Simulation summary

crystal & space group & system & method & remark & result \\
\hline
OH-terminated disordered RuO$_{2}$ layer on Ru(0001) at 3.8 OH/nm², modelling native ruthenium oxide & - & reaction O-H* + Ru(EtCp)2 → O-Ru(EtCp)* + EtCpH (Ru(EtCp)2 = bis(ethylcyclopentadienyl)ruthenium) at a full inhibitor layer of (dimethylamino)trimethylsilane (bound by SiMe3(NMe2) + H* → SiC3H9* + C2H7N; 2.5 per nm²), 1.57 nm² cell & r²SCAN+rVV10 & a surface atom is drawn up, over an unknown barrier; an unconfirmed saddle; one patch of a glass that a learned potential made & Bader partial charge on the reacting O atom in the transition-state structure -0.97 e; Bader partial charge on the reacting H atom in the transition-state structure 0.39 e; Bader partial charge on the reacting Ru atom in the transition-state structure 0.88 e; Bader partial charge on the reacting C atom in the transition-state structure -0.14 e \\
polar o-ZrO$_{2}$ with 6.25% of the cations replaced by Ge & - & clamped to the polar phase's (001) plane at -2% biaxial strain, in its own lowest orientation, one quasi-random Zr30Ge2O64 cell & PBEsol & not checked against measurements & energy relative to the polar o-phase (Pca2_1) film -10.3 meV per formula unit \\
amorphous SiO$_{2}$ surface bearing 4.1 OH groups per nm² & - & reaction O-H* + HfCl4 → O-HfCl3* + HCl at a full inhibitor layer of bis(dimethylamino)dimethylsilane (bound by SiMe2(NMe2)2 + H* → SiC4H12N* + C2H7N; 2.1 per nm²), 1.45 nm² cell, gas at 10 Pa & transition-state theory on optB88-vdW//r²SCAN+rVV10 & not checked against measurements; one patch of a glass that a learned potential made; the slab has a lower form; with estimated vibrations & Arrhenius desorption energy E$_{des}$ of the gaseous product, T = 250 °C 0.37 eV; lg(k$_{des}$/s⁻¹) for gaseous product desorption, T = 250 °C 12.0 \\
nickel ad-atom on a free-standing single sheet of hexagonal BN & - & - & HSE06 & the conduction band edge is a weakly bound state; such values missed their lab check & (+1/0) thermodynamic transition level below the conduction band edge 3.95 eV; (0/−1) thermodynamic transition level below the conduction band edge 0.90 eV \\
amorphous In-Ga-Zn oxide (In:Ga:Zn = 4:2:3) & - & In atom (bonded to 6 O; 3.17 Å from the defect) at interstitial H (charge -1; as a hydroxyl; nearest metals In at 2.6 Å, In at 2.8 Å, Zn at 2.8 Å, In at 2.9 Å and Zn at 3.0 Å) & r2SCAN & not checked against measurements; a learned potential made the glass; it may ionize in a larger cell; metals trap two of the electrons, and in HSE06 such forms are almost never as stable as charge +1; without the cell's charged background, about 0.2 eV higher per unit of positive charge; with the core hole its sign may differ & In 1s binding energy shift in the initial-state approximation, relative to the In mean in the pristine film -0.80 eV; defect-induced initial-state shift in the In 1s binding energy of the same atom -0.49 eV \\
monoclinic P21/c Hf$_{0.5}$Zr$_{0.5}$O$_{2}$ with 6.25% cation-site Lu doping and 1.56% of O sites vacant for charge compensation & - & clamped to the polar phase's (001) plane at +2% biaxial strain, in its own lowest orientation, one quasi-random Hf15Zr15Lu2O63 cell & r²SCAN+rVV10 & not checked against measurements & shortest lattice parameter of the pseudocubic cell 5.147 Å; intermediate pseudocubic lattice parameter 5.152 Å; longest pseudocubic lattice parameter 5.360 Å \\
gallium zinc oxide (amorphous, 1 Ga per 1 Zn) & - & O vacancy holding one H (charge 0; as H on metal; the missing O was bonded to 2 Ga and 1 Zn; nearest metals Ga at 1.9 Å, Ga at 1.9 Å, Zn at 2.0 Å, Ga at 3.6 Å and Ga at 3.6 Å) & LAK on r²SCAN geometries & not checked against measurements; a learned potential made the glass; it may ionize in a larger cell; this form is never the stable one in HSE06 & rms EPR linewidth ΔB$_{rms}$ (whole pattern, In, Ga and H hyperfine structure) 148.9 mT; standard deviation of the complete electron paramagnetic resonance line shape from hyperfine coupling to all indium, gallium and hydrogen nuclei but the single largest contributor 22.0 mT; normalized participation ratio of the spin density (~160-atom cell) 0.028 \\
Ir(CH$_{2}$CHCH$_{2}$)$_{2}$(CH$_{2}$CHCH)(ads) → Ir(CH$_{2}$CHCH$_{2}$)$_{2}$(ads) + CH$_{2}$CHCH(ads) on Ir(111) & - & - & r²SCAN+rVV10//rev-vdW-DF2 & this method puts whole depositions too far uphill & ΔE$_{rxn}$ (species adsorbed separately) -0.60 eV \\
silylation channel of the gas-phase Si(OCH$_{3}$)$_{4}$ + SiH$_{4}$ reaction leading to CH$_{3}$OSi(OCH$_{3}$)(SiH$_{3}$)OCH$_{3}$ + CH$_{3}$OH & - & - & ωB97M-V//ωB97X-D3(BJ) & - & Eckart κ(T) for the highest transition state at T = 100 °C 1.2; Eckart κ(T) for the highest transition state at T = 200 °C 1.1; Eckart κ(T) for the highest transition state at T = 300 °C 1.1; Eckart κ(T) for the highest transition state at T = 400 °C 1 \\
reaction [Si(C$_{2}$O$_{4}$)$_{2}$(H$_{2}$O)$_{2}$](aq) ⇌ [Si(C$_{2}$O$_{4}$)$_{2}$(OH)(H$_{2}$O)]⁻(aq) + H⁺(aq) & - & ligand, in any protonation state: oxalate & ωB97M-V/SMD//B3LYP-D4 with 12 explicit outer waters & this method missed its lab check; the method's mean absolute error on like measurements is 1.6 log units & negative base-10 logarithm of the acid dissociation constant at 25 °C 1.9; ΔG° of reaction at 25 °C 11.1 kJ/mol \\
subsurface O interstitial in Cu(111) & - & 2.0 O atoms/nm², most stable site 2.15 to 4.3 Å deep & rev-vdW-DF2 & this method missed its lab check on pure metals & O absorption energy relative to H$_{2}$O(g) − H$_{2}$(g) (negative if exothermic) 2.35 eV; ΔE relative to on-surface O 1.68 eV \\
wurtzite GaN co-doped with Ca (33.3% of cation sites) and Nb (16.7% of cation sites) & - & stress-free, one quasi-random Ga24Ca16Nb8N48 cell, single domain & HSE06 & not checked against measurements; functionals disagree widely & stress-form piezoelectric constant (e33) 0.11 C/m² \\
InN & P63mc & interstitial He at the I2 stacking fault on (0001), charge 0 & HSE06 on r²SCAN geometries & not checked against measurements & ΔE$_{seg}$, most favourable site in the fault, negative values favouring segregation 0.369 eV; ΔE$_{seg}$ (most favorable site near the fault, negative = segregation favored) -0.001 eV \\
gaseous Sn(acac)2 & - & name: bis(acetylacetonato)tin & binary-encounter-Bethe (BEB) theory on Hartree-Fock orbitals with an ωB97M-V threshold & not checked against measurements & ionization rate constant K$_{iz}$ for Maxwellian electrons at T$_{e}$ = 2 eV 8.9e-16 m³/s; ionization rate constant K$_{iz}$ for Maxwellian electrons at T$_{e}$ = 3 eV 6.2e-15 m³/s; ionization rate constant K$_{iz}$ for Maxwellian electrons at T$_{e}$ = 5 eV 3.8e-14 m³/s; ionization rate constant K$_{iz}$ for Maxwellian electrons at T$_{e}$ = 10 eV 2e-13 m³/s \\
the reactant complex of the gas-phase protolysis AlH(CH3)2 + CH3OH → AlH(CH3O)(CH3) + CH4 & - & singlet & ωB97X-D3(BJ) & - & ΔS with respect to the free reactants at 298 K and 1 bar -153.7 J/(mol K); total Hirshfeld charge of the reactant 1 fragment -0.29 e \\
gas-phase dissociative electron attachment e⁻ + BH2(vinyl) → BH(vinyl) + H⁻ & - & - & B2GP-PLYP-D3(BJ)//ωB97X-D3(BJ) & not checked against measurements & minimum energy thermochemically required for the reaction at 0 K 3.86 eV \\